Crystal; Case; Theory; Remark; log10 defect diffusivity (cm²/s), 100 °C, E_F at conduction band minimum, trapping at q = -1; log10 defect diffusivity (cm²/s), 200 °C, E_F at conduction band minimum, trapping at q = -1; log10 defect diffusivity (cm²/s), 300 °C, E_F at conduction band minimum, trapping at q = -1; log10 defect diffusivity (cm²/s), 400 °C, E_F at conduction band minimum, trapping at q = -1
interstitial H in loosely packed, low-density amorphous InGaZnO4 (5.24 g/cm³); number of atoms: 168, sample index: 2; HSE06 (relaxed in HSE06) + transition-state theory with r2SCAN prefactors; "a learned potential made the glass; the activation energy is too high, to judge by measurements"; -16.0; -13.2; -11.3; -10.0